Si on As's site next to Sn on Ga's site in zinc-blende GaAs (F-43m) (charge 0) was studied in r²SCAN (remark: such values missed their lab check; one k-point can split like atoms by about 0.3 eV), where its initial-state As 3d binding-energy shift from the perfect crystal (mean over 3 atoms 3.3 Å from the defect's centre) equals 0.21 eV, its initial-state As 3d binding-energy shift from the perfect crystal (mean over 5 atoms 4.2 Å from the defect's centre) equals -0.04 eV and its initial-state As 3d binding-energy shift from the perfect crystal (mean over 3 atoms 5.0 Å from the defect's centre) equals -0.09 eV.